Calculated properties

Compound, Symmetry, System, Theory, Result
FeMnLa, "Imma, no. 74", -, MACE-MPA-0 (machine-learned potential), ΔHf 0.13 eV atom⁻¹
ordered ZnS0.5Se0.5, "P-4m2, no. 115", under biaxial strain of +1% in the (001) plane, PBE, V/N 22.0 Å^3/atom